Computed values

[r²SCAN] ZnCuS2 [P-4m2]: G_VRH = 25.73 GPa, E_Hill = 69.95 GPa, Hill-averaged Poisson ratio = 0.359, longitudinal sound velocity vl (polycrystalline) = 5.189 km s⁻¹, transverse acoustic velocity vT in polycrystalline form = 2.431 km s⁻¹, Debye temperature from elastic wave velocities = 308.6 K
[PET-OMat-S (machine-learned potential)] ordered CaMg₅Al₁.₅Ga₀.₅ [C2]: G_VRH = 14.92 GPa, E_Hill = 38.68 GPa, Γ-point frequency of the computational cell's topmost phonon branch = 303.3 cm⁻¹, Hill-averaged Poisson ratio = 0.296, longitudinal sound velocity vl (polycrystalline) = 4.981 km s⁻¹, transverse acoustic velocity vT in polycrystalline form = 2.681 km s⁻¹